DFT results

r2SCAN+rVV10//rev-vdW-DF2 predicts that CH₃OH adsorbed on Mo(321) with a precoverage of 3.0 (CH₃)₃CN nm⁻² (periodic surface cell of 1.67 square nanometres) (remark: the same calculation in rev-vdW-DF2 missed its lab check on clean surfaces; the layer has a lower arrangement that the search missed; the search may have missed a lower arrangement of the layer; the clean surface's cell may differ in width) has a change in adsorption energy from the clean surface (positive if weaker) of 0.15 eV. rev-vdW-DF2 predicts that CH₂CH₂OH adsorbed on Rh(111) precovered with hexafluoroacetylacetonate at 1.3 per nm² (1.57 nm² cell, hfac: hexafluoroacetylacetonate) (remark: this method missed its lab check on clean surfaces; the clean surface's cell may differ in width) has a change in adsorption energy from the clean surface (positive if weaker) of -0.36 eV. RPBE//rev-vdW-DF2 gives RuCl₂(CO)₃ adsorbed on Ru(0001) with a precoverage of 7.9 NH nm⁻² (periodic surface cell of 1.02 square nanometres) (remark: the same calculation in rev-vdW-DF2 missed its lab check on clean surfaces; the layer rearranges into a higher form than its reference, and a lower one may exist; an adsorbed state may be short-lived; it may split as it lands) a change in adsorption energy from the clean surface (positive if weaker) of 2.25 eV.